At the PET-OMat-S (machine-learned potential) level, Zr8Fe3Ni [P422] shows a cell volume per atom of 18.7 Å³ per atom.
At the r2SCAN-L level, TaMo5 [P2/m] (+2% uniaxial strain along [100]) shows a cell volume per atom of 16.3 Å³ per atom.
According to SevenNet-0 (machine-learned potential), ZrPtIn [P-62m] has a cell volume per atom of 20.0 Å³ per atom.
According to PBEsol+U, Li2TiN2 [P-3m1] has a cell volume per atom of 8.8 Å³ per atom.